Task: estimate the HSE06 on r2SCAN geometries result for a Ga atom (neighbours O at 1.83, 1.84 and 1.86 Å; nearest metal Ga at 3.06 Å; 1.82 Å from the defect) with the most spin in its sphere at an O vacancy (charge +1; the missing O was bonded to 2 In and 1 Ga; nearest metals Ga at 1.8 Å, In at 2.3 Å, In at 2.4 Å, Ga at 3.2 Å and In at 3.4 Å) in a-InGaZnO₄ at a low density of 5.24 g/cm³ (remark: a learned potential made the glass; this form is never the stable one in HSE06).
Answer: net s spin on the atom (in its PAW sphere) 0.112 electrons, net p spin on the atom (in its PAW sphere) 0.105 electrons and net d spin on the atom (in its PAW sphere) 0.010 electrons

Q: What does RPBE//r2SCAN+rVV10 give for the clean (2×2) adatom-reconstructed Si(111) surface, with rest atoms, after uptake of 2.6 H atoms/nm² (surface area of 1.53 nm² per cell) (remark: a rebuilt layer, which a real surface needn't reach; r2SCAN+rVV10 missed its lab check on level shifts)?
A: The shift of the vacuum level from the unmodified surface (against the potential deep in the slab) is -0.18 eV.

Q: What does ωB97M-V//ωB97X-D3(BJ) give for gaseous RhH2F (name: fluorodihydridorhodium) (remark: a species has a lower, rearranged form; a ground state's spin is unsure)?
A: The change in the cation's energy on relaxing from the neutral's geometry (the cation is rearranged) is -0.77 eV.

Q: What does optB88-vdW//rev-vdW-DF2 give for the reaction N(CH3)3* → CH3N(CH2)CH3* + H* on Al/Rh-terminated RhAl(110) (remark: the same calculation in rev-vdW-DF2 missed its lab check)?
A: The activation barrier from the adsorbed reactant is 0.93 eV and the energy of the transition state relative to the gas-phase reactant is -0.19 eV.

Task: estimate the transition-state theory on rev-vdW-DF2//r2SCAN+rVV10 result for the etch step (*O)2SiF2 + PF5(g) → (*O)SiF3 + *OPF4 (PF5 breaking the Si-O back bond; once the site has reacted with 1 HF) on a-SiO₂ with 4.1 surface OH sites per nm² (Si site with initial bond lengths Si-F 1.57, 1.58 Å and Si-O 1.59, 1.61 Å, breaking the 1.59 Å bond, 1.45 nm² cell) (remark: r2SCAN+rVV10 missed its lab check on barriers; one patch of a glass that a learned potential made; one site of one small amorphous model; the surface is metastable, as it has a lower form).
Answer: log10 of the rate of crossing the barrier in s⁻¹ (from the gas at 1 Torr, per free site, 25 °C) -14.5, log10 of the rate of crossing the barrier in s⁻¹ (from the gas at 1 Torr, per free site, 250 °C) -8.4, log10 of the rate of crossing the barrier in s⁻¹ (from the gas at 1 Torr, per free site, 600 °C) -4.9, log10 of the rate constant of crossing the barrier in s⁻¹ (from the adsorbed state, 25 °C) -9.9, log10 of the rate constant of crossing the barrier in s⁻¹ (from the adsorbed state, 250 °C) -1.1 and log10 of the rate constant of crossing the barrier in s⁻¹ (from the adsorbed state, 600 °C) 3.6

Q: What does PBE0-D3(BJ) on r2SCAN+rVV10 geometries give for the reaction Si-Si + NH3 → Si-NH2 + H-Si of one molecule with one Si-Si bond in a-Si:H with C_H = 10 at.% (simulation cell: H₁₂Si₁₀₈) (at one 2.45 Å bond picked for a low product, with the attacked Si bonded to 1 H and 3 Si, and the leaving Si to 4 Si at angles of 109°, 119° and 122° to the bond) (remark: barely checked against measurements; a learned potential made the glass; some cells of the glass have a lower form; probably about 0.2 eV too low, to judge by coupled cluster on molecules; the highest of 2 saddles; the energy may include a settling of the glass)?
A: The transition-state energy (relative to the free gas and the empty glass) is 0.13 eV.

Task: estimate the ωB97M-V/SMD//B3LYP-D4 with 12 explicit outer waters result for the aqueous species VOF₄(OH)²⁻ (singlet state, octahedral geometry).
Answer: total intrinsic atomic orbital charge on the outer waters -0.41 e

Task: estimate the optB88-vdW on rev-vdW-DF2 geometries result for an ordered monolayer of the alcohol C8H18O (R-OH → RO* + H*, R = octyl, H* on a surface anion) on pristine (111) face of Cu₂O (3.23 × 10¹⁴ molecules/cm², 1 per cell) (remark: not checked against measurements; a non-stoichiometric surface may be more stable; protons moved, so the layer isn't quite the equation's product; includes a rearrangement of the surface).
Answer: reaction energy per molecule (from the uncoated surface and the gas, negative if favourable) -2.09 eV

Q: What does ωB97M-V without VV10//ωB97X-D3(BJ) give for gaseous As(iPr)Cl2 (name: dichloro(isopropyl)arsine)?
A: The dipole moment is 2.88 D.

Task: estimate the r2SCAN (VASP) result for substitutional Cd solute on the Au site at a coherent (111) twin boundary in cubic Au (space group Fm3̄m).
Answer: Bader charge of Cd (on the site nearest the fault plane) 0.7 e, shortest Cd-Au distance (on the site nearest the fault plane) 2.923 Å, displacement of Cd off its site (on the site nearest the fault plane) 0.00 Å, Bader charge of Cd (far from the fault) 0.7 e, shortest Cd-Au distance (far from the fault) 2.921 Å and displacement of Cd off its site (far from the fault) 0.00 Å

Q: What does r2SCAN+rVV10 give for the reaction Ta(NMe2)5 → C10H29N5Ta* + H* (by C-H scission; Ta(NMe2)5 = pentakis(dimethylamido)tantalum) at a full inhibitor layer of aniline (bound by aniline → C6H6N* + ½ H2; 1.9 per nm²), less one molecule per cell, on bare Ru(0001) surface (A = 1.57 nm² per cell)?
A: The Bader charge of the reacting Ru atom at the transition state is 0.03 e, the Bader charge of the reacting C atom at the transition state is 0.42 e and the Bader charge of the reacting H atom at the transition state is -0.16 e.

Task: estimate the DFT-LDA result for Pca2₁ HfO₂ with Ba on 6.25% and Mo on 6.25% of the cation sites (fully relaxed (zero stress), one Hf₂₈Ba₂Mo₂O₆₄ SQS realization, single ferroelectric domain, Voigt axes 1 ∥ long lattice vector and 3 ∥ P counted from fluorite) (remark: not checked against measurements).
Answer: piezoelectric constant e33 -1.97 C/m², piezoelectric constant e31 -2.16 C/m², piezoelectric constant e32 -1.41 C/m², piezoelectric constant e15 -0.19 C/m² and piezoelectric constant e24 0.83 C/m²

Q: What does a collision-limit estimate on ωB97M(2)//PBE0-D3(BJ) give for the gas-phase reaction Mn(thd)2 → Mn(thd) + thd (thd: 2,2,6,6-tetramethyl-3,5-heptanedionato) (remark: not checked against measurements)?
A: The log10 of an upper bound on the high-pressure rate constant in s⁻¹ (200 °C) is -28.0, the log10 of an upper bound on the high-pressure rate constant in s⁻¹ (300 °C) is -19.3 and the log10 of an upper bound on the high-pressure rate constant in s⁻¹ (400 °C) is -13.2.

Task: estimate the r2SCAN+rVV10 result for Pca2₁ ZrO₂ with 6.25% Gd on cation sites, compensated by vacancies on 1.56% of O sites (film orientation (111), +1% biaxial strain, Zr₃₀Gd₂O₆₃ simulation cell, one quasi-random structure).
Answer: effective coordination number of Gd 6.9, mean bond length of Gd 2.331 Å, effective coordination number of Zr 6.6, mean bond length of Zr 2.149 Å, effective coordination number of O 3.3 and mean bond length of O 2.155 Å

Q: What does r²SCAN give for a Ga atom (neighbours O at 1.83, 1.93 and 1.94 Å; nearest metal Ga at 2.95 Å; 1.74 Å from the defect) with the most spin in its sphere at an O vacancy (charge +1; the missing O was bonded to 3 Ga; nearest metals Ga at 1.7 Å, Ga at 1.9 Å, Ga at 2.6 Å, Ga at 3.4 Å and Zn at 3.4 Å) in amorphous In-Ga-Zn oxide (In:Ga:Zn = 1:2:1) (remark: not checked against measurements; a learned potential made the glass; this method's Ga and In couplings were 30 to 70% too small in two measured radicals; the isotropic part lacks core polarization; this form is never the stable one in HSE06)?
A: The isotropic ⁶⁹Ga hyperfine coupling is 1165 MHz, the principal ⁶⁹Ga hyperfine value (smallest in size) is 1111 MHz, the principal ⁶⁹Ga hyperfine value (middle in size) is 1113 MHz and the principal ⁶⁹Ga hyperfine value (largest in size) is 1270 MHz.

Task: estimate the r²SCAN result for an extra Mg atom in amorphous AlN (charge +2, mean over cells' lowest sites) (remark: a learned potential made the glass).
Answer: Bader charge of Mg 1.69 e and net spin moment 0 μB